Calculated properties

| compound | symmetry | system | functional | remark | result |
|---|---|---|---|---|---|
| BPSG oxide with atomic ratios B/Si = 3/14 and P/Si = 2/14 (simulation cell Si₂₈B₆P₄O₇₅) | - | reaction P=O + HF → P(F)-OH of one molecule with one P=O bond, at one 1.46 Å bond picked for a low transition state and for a low product, with the attacked P bonded to 4 O, and the double bond's O to 1 P, in the product | r²SCAN+rVV10 | the glass is a bond-switching model | Bader charge of the attacked P 3.78 e; Bader charge of the double bond's O -1.45 e; Bader charge of the molecule's F -0.83 e; Bader charge of the transferred H 0.71 e |
| dicobalt hexacarbonyl tert-butylacetylene adsorbed on 4H-SiC(0001), with one H on each top Si atom | - | 0.64 intact molecules per nm² | RPBE-D3//r²SCAN+rVV10 | not checked against measurements | adsorption energy (negative if bound) -0.63 eV |
| gaseous RhHF2 | - | name: difluorohydridorhodium | PBE0-D3(BJ)//ωB97X-D3(BJ) | the singlet is spin-contaminated, so the true gap is probably about twice this | electronic energy of the singlet relative to the triplet 0.32 eV |
| amorphous HfO2 with 6.7 OH per nm² | - | reaction O-H* + Hf(OtBu)4 → O-Hf(OtBu)3* + tBuOH (Hf(OtBu)4 = tetrakis(tert-butoxo)hafnium) at a full inhibitor layer of trimethoxy(propyl)silane (bound by Si(nPr)(OMe)3 + H* → SiC5H13O2* + CH4O; 2.5 per nm²), 1.19 nm² cell, gas at 10 Pa | transition-state theory on ωB97M-V//r²SCAN+rVV10 | not checked against measurements; crowded by its periodic images; from a constrained structure, not a true saddle; one patch of a glass that a learned potential made; with estimated vibrations | log10 of the rate constant of the reaction from the adsorbed state in s⁻¹ (250 °C) -30.8 |
| gaseous GaCl3(OH2)⁺ | - | doublet, cation of: aquatrichlorogallium | ωB97X-D3(BJ) | - | zero-point energy 0.779 eV; lowest harmonic wavenumber 73 cm-1; highest harmonic wavenumber 3853 cm-1 |
| gas-phase dissociative ionization e⁻ + BMe2(NH3) → BMe(NH3)⁺ + CH3 + 2 e⁻ | - | - | r²SCAN-D4//ωB97X-D3(BJ) | not checked against measurements | thermochemical threshold energy at 0 K 9.32 eV |
| bare (111)-oriented copper surface | - | P atom (bonded to 4 Cu of the surface) of reacted PCl3 (split into P (on Cu) and 3 × Cl (on Cu)), θ = 1.14 nm⁻² | RPBE ΔSCF on r²SCAN+rVV10 geometries | its lab check passed, but had no case like this; other products may be lower | core-level P 2p3/2 binding energy (from the Fermi level, calibrated to one measured line) 127.90 eV |
| HfO₂, tetragonal, S.G. P42/nmc, 3.12% of cation sites occupied by Ti | - | fully relaxed, single Hf₃₁TiO₆₄ SQS | r²SCAN+rVV10 | - | mean Born effective charge of Ti 4.94 e; mean Born effective charge of Hf 5.29 e; mean Born effective charge of O -2.64 e |
| Si–N bond cleavage by F⁻ in the silicon nitride cluster model Si(OH)F₂-NHSiH₃ in aqueous solution | - | extra explicit waters: 3, etchant: 1 M, mechanism: associative | PBE0-D3(BJ)/SMD//B3LYP-D4 | this method missed its lab check | Gibbs energy of the reactant complex relative to the separated reactants (25 °C) 8.7 kJ/mol; Gibbs energy of the first transition state relative to the separated reactants (Si-O forms and 2 H transfers, 25 °C) 38.8 kJ/mol; Gibbs energy of the first intermediate relative to the separated reactants (adduct, 25 °C) 18.2 kJ/mol; Gibbs energy of the second transition state relative to the separated reactants (2 H transfers, 25 °C) 32.0 kJ/mol; Gibbs energy of the second intermediate relative to the separated reactants (adduct, 25 °C) 5.2 kJ/mol; Gibbs energy of the third transition state relative to the separated reactants (Si-F forms, 25 °C) 49.8 kJ/mol |
| Si(100)-(2×1):H with H–Si–Si–H dimers | - | N atom (in C3CoNO4; bonded to O and Co, and to Si of the surface) of reacted Co(CO)3(NO) (inserted into a surface Si-Si bond), θ = 0.85 nm⁻² | r²SCAN ΔSCF on r²SCAN+rVV10 geometries | not checked against measurements; other products may be lower | initial-state part of the N 1s shift (relative to N bonded to O and Co in gaseous Co(CO)3(NO)) -3.03 eV |
| Mo (110), bare | - | reaction [C6H5N]H* + MoOF4 → [C6H5N]MoOF3* + HF at a full inhibitor layer of aniline (bound by aniline → C6H6N* + ½ H2; 2.6 per nm²), simulation cell cross-section 1.54 nm² | r²SCAN+rVV10 | not checked against measurements | transition-state energy (relative to the separated reactants) 0.05 eV; reaction energy (from the separated reactants to the adsorbed products) -1.01 eV; reaction energy (from the separated reactants to the separated products) -0.31 eV |
| first intermediate in the aqueous cleavage of the Al-O bond of Al(OH)2(H2O)-OSi(OH)3 (a cluster model of a silicate of Al) by H3PO4 | - | 3 further explicit waters, etchant at 1 mol/L, a path on which the metal first binds the new group; at this point: with the bond whole and a new group other than water on the metal | B3LYP-D4/C-PCM | - | Al-O distance (bond to the leaving group) 1.742 Å |
| Zr_Mo–H_ad complex in free-standing monolayer 2H-MoS₂ | - | - | rev-vdW-DF2 | - | most stable charge with Fermi level in mid gap -1 e |
| gas-phase reaction GeCl₄ + N₂H₄ → GeCl₃NHNH₂ + HCl | - | - | PW6B95-D3(BJ)//ωB97X-D3(BJ) | the same calculation in ωB97M-V missed its lab check on activation energies | activation enthalpy at 298 K (from separated reactants, singlet path) 52.2 kJ/mol |
| gaseous N,N'-di-tert-butylacetamidine (HtBu-amd) | - | N atom (bonded to 2 C), isolated molecule | r²SCAN ΔSCF on r²SCAN+rVV10 geometries | - | core-level N 1s binding energy (from the vacuum level, calibrated to one measured line) 402.55 eV; core-level N 1s binding-energy shift (relative to N bonded to 3 H in gaseous NH3) -2.97 eV; initial-state part of the N 1s shift (relative to N bonded to 3 H in gaseous NH3) -0.86 eV; final-state (screening) part of the N 1s shift (relative to N bonded to 3 H in gaseous NH3) -2.11 eV |
| alpha-quartz SiO₂ | #154 | complex formed by substitutional Ge on the Si site and substitutional P on the Si site, charge +1, C1 symmetry, atom: the defect's P, with 4 O as neighbours | HSE06 at r²SCAN's lattice | - | single-atom (Einstein) wavenumber (stiffest axis, with all other atoms held) 788 cm-1 |